DFT results

An O atom (bonded to 2 In and 1 Zn; 3.99 Å from the defect) at interstitial H (charge +1; as a hydroxyl; nearest metals Ga at 2.3 Å, Zn at 2.6 Å, Zn at 2.8 Å, Ga at 3.3 Å and In at 3.5 Å) in amorphous InGaZnO4 of low density (5.24 g/cm³) was studied in LAK on r2SCAN geometries (remark: such values missed their lab check; a learned potential made the glass), where its quadrupole coupling C_Q of ¹⁷O equals 4.67 MHz.